First-principles data

r2SCAN run on Si3Ge (P-4m2) with Sb on 1.56% of the Ge sites (1.9×10²⁰ cm⁻³), ordered alloy, periodic array of neutral dopants, at the undoped r2SCAN lattice, no spin-orbit coupling (remark: not checked against measurements) finished: energy of the conduction valley at 0.33 of the way from Γ to Z relative to the band edge (undoped host) = 0.189 eV, change on doping in the energy of the conduction valley at 0.33 of the way from Γ to Z relative to the band edge = 0.017 eV
LAK on r2SCAN geometries run on amorphous In-Ga-O with In:Ga = 3:1, O atom (bonded to 3 In and 1 Ga; 3.06 Å from the defect) at interstitial H (charge +1; as a hydroxyl; nearest metals Ga at 2.4 Å, In at 2.6 Å, In at 2.7 Å, In at 3.4 Å and In at 3.6 Å) (remark: such values missed their lab check; a learned potential made the glass) finished: quadrupole coupling C_Q of ¹⁷O = 2.41 MHz
r2SCAN+rVV10 run on otherwise H-covered 4H-SiC(0001), reaction H(g) + SiH2Cl* → SiH2* + HCl(g) (abstraction by a radical) at a surface Si atom, a neighbouring Si bears H, 0.98 nm² cell finished: zero-point correction to the activation barrier (from the adsorbed state) = 0.01 eV, zero-point correction to the transition-state energy (relative to the separated reactants) = 0.02 eV, zero-point correction to the adsorption energy before reaction = 0.01 eV, zero-point correction to the reaction energy (from the separated reactants to the separated products) = 0.08 eV
PBEsol run on tetragonal Al₂Cu (I4/mcm), C16-type structure, fully relaxed shear deformation in the (110)[001] system (remark: past the first instability in r2SCAN) finished: true shear stress (at 24.5% shear strain) = 7.89 GPa, true shear stress (at 25.4% shear strain) = 7.94 GPa, true shear stress (at 26.2% shear strain) = 8.00 GPa, true shear stress (at 28% shear strain) = 8.27 GPa, true shear stress (at 31.5% shear strain) = 8.96 GPa, true shear stress (at 35% shear strain) = 9.43 GPa
PBE0-D3(BJ) on r2SCAN+rVV10 geometries run on Ta₃N₅ (amorphous), reaction Ta-N + NH3 → Ta-NH2 + H-N of one molecule with one Ta-N bond, at one 2.2 Å bond selected for low transition-state and product energies, attacked Ta coordinated by 6 N, leaving N by 3 Ta, Ta–N–Ta angles of 94° and 172° to the breaking bond (remark: a learned potential made the glass) finished: calculated gap of the cell at Γ (before the molecule comes) = 2.97 eV, calculated gap of the cell at Γ (with the molecule beside it, before it reacts) = 3.02 eV
PBEsol ΔSCF on r2SCAN+rVV10 geometries run on bare, unpassivated amorphous Al₂O₃, surface Al atom (bonded to 3 O, and to N of the adsorbate; 0.2 Å below the adsorbate-free surface's top heavy atom) beside intact adsorbed aniline, at a coverage of 0.90/nm² (remark: one small patch, and a learned potential made the glass; its calibration, in a metal, may not carry over) finished: core-level Al 2p3/2 binding energy (from the vacuum level of the adsorbate-free surface, calibrated to one measured line) = 79.18 eV
harmonic transition-state theory on r2SCAN+rVV10//rev-vdW-DF2 run on Langmuir–Hinshelwood step Al(N(CH₃)₂)2* + Ti(CH₃)Cl₃* → Al(N(CH₃)₂)2Cl* + Ti(CH₃)Cl₂* on the Al-terminated Al₃Ti(110) slab (remark: the same calculation in rev-vdW-DF2 missed its lab check on barriers; may include the slab's own magnetism) finished: log10 of the backward rate constant in s⁻¹ (300 °C, per site at unit coverages) = 5.8
transition-state theory with Eckart tunneling on PW6B95-D3(BJ)//ωB97X-D3(BJ) run on gas-phase reaction of the precursor Ir(hfac)(CO)₂ with the co-reactant H₂O, giving IrH(hfac)(OH)(CO)₂ by oxidative addition, hfac: hexafluoroacetylacetonate (remark: the same calculation in ωB97M-V missed its lab check on rates; may be far slower at low pressure) finished: log10 of the rate constant in cm³ molecule⁻¹ s⁻¹ (100 °C, high-pressure limit) = -36.0, log10 of the rate constant in cm³ molecule⁻¹ s⁻¹ (200 °C, high-pressure limit) = -31.3, log10 of the rate constant in cm³ molecule⁻¹ s⁻¹ (300 °C, high-pressure limit) = -28.1, log10 of the rate constant in cm³ molecule⁻¹ s⁻¹ (400 °C, high-pressure limit) = -25.9
HISS run on chlorine substituting for oxygen in amorphous indium gallium zinc oxide (In:Ga:Zn = 5:1:6), O site, originally CN = 3 with r(O–In) = 2.14, 2.20, 2.21 Å (remark: a learned potential made the glass; not checked against measurements; one site in one model; includes a lasting rearrangement of the glass) finished: Fermi level, counted upwards from the conduction band minimum, at which the ion takes two electrons and parts into a neutral O vacancy and a distant ion (charge +1) = 0.10 eV
HSE06-D3(BJ)//r2SCAN+rVV10 run on amorphous Si2N2O with 1.7 NH2, 3.4 OH and 3.4 NH per nm², etch step (*NH)2(*O)SiF + HF(g) + H2O(g) → (*NH)2SiF2 + *OH + H2O(g) (HF breaking the Si-O back bond, with H2O as the proton's relay), at the Si that starts bonded to F at 1.59, O at 1.64, N at 1.69 and N at 1.71 Å, whose 1.64 Å bond breaks, 1.18 nm² cell (remark: r2SCAN+rVV10 missed its lab check on barriers; a lower path may exist; a proton is already shared or passed in the adsorbed state; its edge-sharing tetrahedra may be unusually reactive; one patch of a glass that a learned potential made; one site of one small amorphous model; the surface is metastable, as it has a lower form) finished: activation barrier (from the adsorbed state) = 2.40 eV
rev-vdW-DF2 run on transition state for O diffusion into Rh(111), most weakly bound O adatom at a coverage of 14.2 atoms/nm² (8 per cell), the rest remaining adsorbed, between its most stable surface site and its most stable subsurface site within 2.15 Å of the surface (remark: the saddle leads to a state with a displaced host atom) finished: largest displacement of a host atom (in the cell, from all its O atoms together) = 1.42 Å, strain energy of the host lattice (in the cell, from all its O atoms together) = 3.07 eV
LC-ωPBE-D3(BJ)/SMD//B3LYP-D4 with no outer waters run on aqueous conversion of [Ga(C6H15NO3)(H2O)5]³⁺ (octahedral, singlet, ligand bound by 1 alcohol O, protonated at alcohol O ×2 and amine N) to [Ga(C6H16NO3)(OH)(H2O)4]³⁺ (octahedral, singlet, ligand bound by 1 alcohol OH, protonated at alcohol O ×2, amine N and coordinated alcohol O), balanced by liquid water; ligand, in any protonation state: triethanolamine (remark: not checked against measurements) finished: standard Gibbs energy change at 25 °C = 13.0 kJ/mol